Computed values

monoclinic Ga₂ZnTi₆ [No. 12] by r2SCAN meta-GGA -> mean atoms-in-molecules (AIM) charge on Ti 0.62 e, mean atoms-in-molecules (AIM) charge on Zn -0.90 e, mean atoms-in-molecules (AIM) charge on Ga -1.40 e
monoclinic In₂Sr₂BaSb₄ [No. 12] by r2SCAN+rVV10 -> NN In–Sb separation 2.90 Å, NN Sr–Sb separation 3.43 Å, NN Ba–Sb separation 3.46 Å